Computed values

Formula, Symmetry, Case, Functional, Remark, Result
rutile tin dioxide, -, K at the Sn position, HSE06, -, "distance from the K atom to its nearest neighbour, O (charge -2) 2.30 Å; displacement of the K atom from the lattice site (charge -2) 0.32 Å; distance from the K atom to its nearest neighbour, O (charge -3) 2.30 Å; displacement of the K atom from the lattice site (charge -3) 0.17 Å"
"Si(100)-(2×1) with 0.5 ML NH2 and 0.5 ML H (one of each on every dimer, NH2 all on one side of the row)", -, "band of the Si-N stretch of NH bonded to Hf and Si (one mode per cell) at the reacting site after the step N-H* + HfCl4 → N-HfCl3* + HCl, 1.2 nm² supercell", r²SCAN+rVV10, the product may have lower forms, mean length of the stretching bonds 1.734 Å; Cartesian force constant between the bond's two atoms (along the bond) 18.6 eV/Å²; share of the named motion in the band 59 %
"amorphous SiO2 with 4.1 OH per nm², carrying the product of O-H* + RuCpEt(CO)2 → O-Ru(C5H5)(CO)2* + C2H6", -, "H2 adsorbed, 1.45 nm² cell", transition-state theory on optB88-vdW//r²SCAN+rVV10, not checked against measurements; one patch of a glass that a learned potential made; the precursor's own reaction is doubtful; the slab has a lower form, log10 of the rate constant of molecular desorption in s⁻¹ (350 °C) 13.1; log10 of the rate constant of molecular desorption in s⁻¹ (450 °C) 13.1
amorphous phase of In-Ga-Zn-O with 1:3:2 cation stoichiometry, -, "O atom (bonded to 2 Ga and 1 Zn at 1.82 to 2.11 Å), defect-free, melt-quenched sample 2", r2SCAN, such values missed their lab check; a learned potential made the glass, quadrupole coupling C_Q of ¹⁷O 5.93 MHz; field-gradient asymmetry η 0.48
an isolated pair of neutral Be and Mn atoms, -, "lowest electronic state found, relative to the separate atoms", scalar-relativistic PBE0, not checked against measurements, interaction energy (0.8 Å apart) 48.03 eV; interaction energy (0.9 Å apart) 28.83 eV; interaction energy (1 Å apart) 17.96 eV; interaction energy (1.1 Å apart) 11.69 eV; interaction energy (1.2 Å apart) 7.934 eV; interaction energy (1.3 Å apart) 5.550 eV
4H-silicon carbide, -, "Sb at the C position, 4H phase, C h-site, charge q = 0, 1 unpaired spin, isotropic average", PBEsol (partly with r²SCAN force constants) + T-matrix and Boltzmann transport, "the same calculation in r2SCAN missed its lab check; leaves out scattering by the defect's spin or reorientation; from a small supercell, whose images affect the defect strongly; sensitive to a small gap between the defect's levels", lattice thermal conductivity at 300 K (1e17 defects/cm³) 420 W/(m K); lattice thermal conductivity at 300 K (1e18 defects/cm³) 386 W/(m K); lattice thermal conductivity at 300 K (1e19 defects/cm³) 283 W/(m K); lattice thermal conductivity at 300 K (1e20 defects/cm³) 125 W/(m K)
tungsten occupying an interior nitrogen site in suspended monolayer WSi2N4, -, -, HSE06, not checked against measurements, formation energy when neutral (from bcc W and N2 gas) 8.45 eV
bare W(110), -, "reaction SiPh(OMe)3 → SiPh(OMe)2* + OMe* (SiPh(OMe)3 = trimethoxy(phenyl)silane), 1.13 nm² cell, gas at 10 Pa", transition-state theory on r²SCAN+rVV10, this method missed its lab check on sticking probabilities; crowded by its periodic images, log10 of the prefactor of the reaction from the adsorbed state in s⁻¹ (250 °C) 13.3; log10 of the rate constant of the reaction from the adsorbed state in s⁻¹ (250 °C) 7.9
Cu self-adatom on Cu(111) in the presence of 0.25 ML O, -, -, transition-state theory on r²SCAN+rVV10, not checked against measurements; the added element's arrangement is assumed, rate per path of hopping in the easiest direction (25 °C) 0.00014 s⁻¹; rate per path of hopping in the easiest direction (100 °C) 0.33 s⁻¹; rate per path of hopping in the easiest direction (250 °C) 2300 s⁻¹; rate per path of hopping in the easiest direction (400 °C) 310000 s⁻¹
SiF3N(CH3)2 adsorbed on Si-terminated IrSi(011) (axes b < a < c), -, -, rev-vdW-DF2, this method missed its lab check, "adsorption energy (negative if bound) -0.98 eV; formation energy (against CH4(g), NH3(g), SiH4(g), HF(g) and H2(g)) -3.55 eV"
Si-terminated HfSi(210) slab (bulk axes b < c < a) with adsorbed cyclic C(CH3)(SiH)CHCHCHCH, -, -, optB88-vdW//rev-vdW-DF2, the same calculation in rev-vdW-DF2 missed its lab check, "formation energy (against CH4(g), SiH4(g) and H2(g)) 5.24 eV"
bulk PbF2 crystal, Fm-3m, etch reaction PbF2(s) + Hacac(g) → PbF(acac)(g) + HF(g), HSE06-D3(BJ)//r²SCAN+rVV10, only r2SCAN+rVV10 has a lab check's verdict, overall reaction energy per atom removed 2.08 eV
silver, Fm-3m, "free-standing [111] nanowire (d = 0.77 nm), 19 atoms/cell", r2SCAN, this method missed its lab check on elements' work functions; may not be converged in k-points, work function 4.22 eV
beta-Ga2O3 (010) (clean surface), -, "C atom (in C5HF6O2; bonded to O and 2 C) of reacted hexafluoroacetylacetone (enol) (split into C5HF6O2 (on Ga and O) and H (on O)), θ = 0.73 nm⁻²", r²SCAN on r²SCAN+rVV10 geometries, "the surface is metastable, as it has a lower form; other products may be lower; less sure, as electrons probably drifted into a level that the hole pulls down", "Bader charge of C (with the core hole, counting its charge) -0.09 e; adsorbate's gain of Bader electrons with the core hole (which overstates the charge transfer) 0.34"
IGZO, P2/m, "W-vacancy pair (W_In–V_Ga), Ga and Zn ordered in rows, charge +1, spin 1/2, on the In site with 6 O at a mean 2.19 Å, about C1 symmetry, nucleus: Ga with 5 O at 1.81 to 2.15 Å, 2.15 Å from the atom with the most spin", DD-PBE0 on HSE06 geometries, not fully relaxed, quadrupole coupling eQVzz/h of ⁶⁹Ga -19.7 MHz; net spin on the atom (in its Voronoi cell) -0.006 electrons
FSG (SiOF) with 7 at.% F (modeled as Si36F8O68), -, "reaction Si-F + H2 → Si-H + HF of one molecule with one Si-F bond, single site chosen for low TS energy, bond length: 1.59 Å, attacked Si coordination: F 1.59 Å, O 1.60 Å, O 1.60 Å, O 1.62 Å, leaving F coordination: 1 Si", PBE0-D3(BJ) on r²SCAN+rVV10 geometries, the glass is a bond-switching model, "theoretical gap of the cell at Γ (before the molecule comes) 8.41 eV; theoretical gap of the cell at Γ (with the molecule beside it, before it reacts) 8.46 eV; theoretical gap of the cell at Γ (at the transition state) 8.45 eV; theoretical gap of the cell at Γ (in the product) 8.46 eV"
missing oxygen atom in amorphous In-Ga oxide with an In-to-Ga atomic ratio of 3:1, -, "average over sites, Fermi energy at the conduction band bottom, with respect to ½O2", HSE06, "a learned potential made the glass; not checked against measurements; some of its traps are shallow in r2SCAN, and may ionise in a larger cell", formation energy (charge 0) 3.51 eV
"amorphous Si3N4 film surface with NH2 and NH site densities of 4.3 and 4.3 nm⁻², respectively", -, "reaction [C2H3O2]* + Ru(dmbd)(CO)3 → [C2H3O2]Ru(dmbd)(CO)2* + CO (Ru(dmbd)(CO)3 = tricarbonyl(2,3-dimethylbutadiene)ruthenium) at a full inhibitor layer of acetic acid (bound by AcOH + NH2* → C2H3O2* + NH3; 4.3 per nm²), less one molecule per cell,, 1.16 nm² surface unit cell", rev-vdW-DF2//r²SCAN+rVV10, not checked against measurements; its edge-sharing tetrahedra may be unusually reactive; one patch of a glass that a learned potential made; the slab has a lower form, reaction energy (from the separated reactants to the adsorbed products) 0.82 eV; reaction energy (from the separated reactants to the separated products) 1.06 eV
LiPdGa2, Fm-3m, -, RPBE + Boltzmann transport with electron-phonon scattering, the same calculation in r2SCAN missed its lab check on Hall coefficients for a constant mean free path, ordinary weak-field Hall coefficient at 295 K (negative if electron-like) 0.677 ×10⁻¹⁰ m³/C; phonon-limited Hall mobility at 295 K 5.1 cm²/(V s)
reaction Sc(N(CH3)2)* → Sc(CH3NCH2)* + H* on Al/Sc-terminated Al3Sc(111), -, -, RPBE//rev-vdW-DF2, -, activation barrier from the adsorbed reactant 0.99 eV
bare Ru(0001) vs. a-SiO2 (4.1 OH/nm²), -, "initial uptake of bis(cyclopentadienyl)ruthenium after the inhibitor acetic acid (100 Pa; a layer with a one-molecule gap in each cell wherever it stays), 10 Pa precursor partial pressure", transition-state theory on optB88-vdW//r²SCAN+rVV10 (no better than guessing on published processes), "r2SCAN+rVV10 missed its lab check on sticking probabilities; first steps on ideal surfaces, not a film's selectivity; one patch of a glass that a learned potential made; the slab has a lower form; this approach missed its lab check on selectivity; uptake on Ru(0001) is rough", log10 of the uptake rate on Ru(0001) over that on SiO2 (150 °C) -11.4
TiN, Fm-3m, "Ag on N's site, rich limits set by the pure elements or spontaneous vacancies, ignoring other compounds", r2SCAN, not checked against measurements, "solution energy (Ti-rich, Ag from bulk Ag) 6.07 eV; solution energy (N-rich, Ag from bulk Ag) 8.29 eV"
monoclinic HfO2, P21/c, "Zr on Hf's site next to interstitial H, charge +1, C1 symmetry, local vibrational mode: the highest of 2, mainly a stretch of O-H", r2SCAN, the neighbours' giving way would lower it by roughly 2%, anharmonic fundamental wavenumber (along this mode alone) 3293 cm-1; anharmonic first-overtone wavenumber 6381 cm-1; anharmonic fundamental wavenumber (with D in place of H) 2434 cm-1; anharmonic H/D wavenumber ratio 1.353; anharmonic change of the wavenumber (from the harmonic one) -5.6 %
CH4 on fluorinated anatase-phase TiO2(101) with terminal and bridging F densities of 5.2 and 5.2 nm⁻², -, "undissociated, 0.86 molecules/nm²", HSE06-D3//r²SCAN+rVV10, not checked against measurements, adsorption energy (negative if bound) -0.16 eV